Task: estimate the PBEsol on r2SCAN geometries result for phosphorus interstitial in amorphous Ta₄N₅ (initial guess: largest voids, structure relaxed, mean across sites) (remark: the same calculation in r2SCAN missed its lab check; a learned potential made the glass; some hops don't start from their lowest state; some hops end in hardly any well; an estimate, as the glass settled further at some sites; single hops understate the barrier to diffusion).
Answer: saddle-point solution energy of the lowest-barrier hop vs. bulk P 1.52 eV